compound	symmetry	system	theory	theoretical energy band gap [eV]	expt.
MgZnO2	P3m1	+1% biaxial strain in the (0001) plane	r2SCAN meta-GGA	2.3	Mg0.5Zn0.5O (alloy): band gap 4.5 eV (film)
Cu2S	P4_32_12, no. 96	uniaxial strain ∥ [110]: +1%, transverse dimensions constant	DFT (PBEsol)	0.6	unstrained Cu2S (chalcocite, P21/c): band gap 1.2 eV (direct)